Simulation summary

r2SCAN run on 4H-SiC in P63mc, Ti on Si's site next to interstitial C, 4H polytype, charge -2, on the Si site with 4 C at 1.88 to 1.89 Å and the C site with 4 Si at 1.88 to 1.90 Å, atom: Ti with 5 C at 1.96 to 2.07 Å, part of the defect finished: net Bader charge on Ti in the ground state = 1.71 e
r2SCAN run on Nb2N in P-31m, Ti migration by the vacancy mechanism, on Nb's site, paired with a vacancy of Nb finished: q_Bader(Ti) at the transition state = 1.27 e, local magnetic moment on Ti in the transition state = 0 μ_B, saddle-point relaxation volume = -3.5 Å³, minimum Ti-N distance at the transition state = 2.08 Å, minimum Ti-Nb distance at the transition state = 2.67 Å
r2SCAN run on baddeleyite (O2Zr), Ti(Zr)-Sc(Zr), charge -1, atom: Ti with 7 O at 1.83 to 2.37 Å, part of the defect finished: net Bader charge on Ti in the ground state = 2.30 e